DFT results

PBEsol ΔSCF on r2SCAN+rVV10 geometries gives a surface Al atom (bonded to 5 O, and to N of the adsorbate; 1.9 Å below the adsorbate-free surface's top heavy atom) beside intact adsorbed BuNH2 on a-Al2O3 (7.2 OH/nm²) (coverage 0.90 per nm²) (remark: one small patch, and a learned potential made the glass; the surface is metastable, as it has a lower form; its calibration, in a metal, may not carry over) an Al 2p3/2 binding energy (referenced to the vacuum level of the adsorbate-free surface, calibrated to one measured line) of 79.48 eV.